DFT results

| compound | system | theory | remark | result |
|---|---|---|---|---|
| complex formation equilibrium [Ru(C₂H₇NO)(H₂O)₄]³⁺ + C₂H₇NO ⇄ [Ru(C₂H₇NO)₂(H₂O)₂]³⁺ + 2 H₂O in aqueous medium | ligand, in any protonation state: ethanolamine | r2SCAN-D4/SMD//B3LYP-D4 with no outer waters | the same calculation in ωB97M-V/SMD missed its lab check; the method's mean absolute error on like measurements is 8.8 log units | log10 of the complex formation constant at 25 °C 14.3 |
| surface monovacancy on (321)-oriented bcc Mo | larger simulation cell, 144 sites, ideal bulk termination | RPBE | the same calculation in r2SCAN missed its lab check on pure metals' adatoms | energy barrier to migration parallel to [1̄11] 1.02 eV |